Calculations on the ZnHPO₄·H₂O (001) surface (space group P-1) with r²SCAN+rVV10 yield a γ_surf of 0.24 J/m^2. With DFT-r2SCAN, we obtain for the Ir4 Mg3 Ta1 (321) surface (space group Im-3m) a γ_surf of 2.45 J/m^2. With DFT-r2SCAN, we obtain for the O8 Sr3 Ta2 (111) surface (space group C2/c) a γ_surf of 0.66 J/m^2. Calculations on the Ga3 Mg1 Pt3 (11-20) surface (space group R-3) with DFT-r2SCAN yield a γ_surf of 1.31 J/m^2. With DFT-r2SCAN, we obtain for the (021) surface of Rb3Tl3Bi2 (space group Cmcm) a γ_surf of 0.25 J/m^2. With DFT-r2SCAN, we obtain for the Bi3 Ge3 Y10 (0001) surface (space group P-62m) a γ_surf of 0.94 J/m^2. Calculations on the Li2 O3 Ru1 (021) surface (space group C2/m) with DFT-r2SCAN yield a γ_surf of 1.23 J/m^2. Calculations on the (210) surface of antiperovskite Nd3PbN (space group Pm-3m) with DFT-r2SCAN yield a γ_surf of 1.04 J/m^2. With DFT-r2SCAN, we obtain for the Ho1 Pt1 (010) surface (space group Cmcm) a γ_surf of 1.17 J/m^2. Calculations on the Ba2 O8 Si2 Ti1 (201) surface (space group P4bm) with DFT-r2SCAN (remark: may be polar) yield a γ_surf of 1.03 J/m^2. With DFT-r2SCAN, we obtain for the Lu1 Mo1 O4 (010) surface (space group C2/c) a γ_surf of 0.84 J/m^2. With DFT-r2SCAN, we obtain for the (100) surface of Li5Mg2Ag5 (space group C2/m) a γ_surf of 0.73 J/m^2. Calculations on the Co2 Mn3 O8 (010) surface (space group Pmn2₁) with DFT-r2SCAN yield a γ_surf of 1.05 J/m^2. Calculations on the C3 Cr2 Ta2 (0001) surface (space group R-3m) (no spin) with DFT-PBEsol yield a γ_surf of 2.31 J/m^2. Calculations on the (110) surface of V6Ni16Si7 (space group Fm-3m) with DFT-r2SCAN yield a γ_surf of 2.24 J/m^2. With r²SCAN+U, we obtain for the Cl1 S1 Sr1 (011) surface (space group Immm) a γ_surf of 0.18 J/m^2.